Within HSE06 on r²SCAN geometries, an O atom (bonded to 1 In and 2 Ga at 1.82 to 2.25 Å) in a-InGaZnO4 obtained at a quenching rate of 270 K ps⁻¹ (pristine structure from quench run 2) (remark: such values missed their lab check; a learned potential made the glass) is found to have a quadrupole coupling C_Q of ¹⁷O of 4.86 MHz.